DFT results

Within HSE06 hybrid DFT, SrNb₂O₆ (strontium metaniobate) [P-3, trigonal] (remark: without LO-TO splitting) is found to have a top zone-centre optical mode of 798 cm-1.